Computed values

| crystal | space group | case | functional | DOS near E_F (about ±0.4 eV) [states/eV per atom] |
|---|---|---|---|---|
| Au3Cu13 | Amm2 | Au-site Ag (Ag_Au) (next to 2 Au and 10 Cu), 1 in 6 | PBEsol | 0.294 |